{"formula": "TiTaCo3Al3", "sg": "Pmm2", "case": "at 3 GPa", "xc": "GGA-PBEsol", "longest Ta–X distance (X = first-shell neighbor) [angstrom]": 2.770, "volumetric change [%]": -1.664}
{"formula": "orthorhombic TaZn2", "sg": "Cmmm, orthorhombic", "xc": "GGA-PBEsol", "a-axis lattice constant [angstrom]": 3.751, "cell length b [angstrom]": 12.11, "lattice parameter c [angstrom]": 3.960, "volumetric mass density [g/cm3]": 11.51, "mean nearest-neighbour distance [angstrom]": 2.724}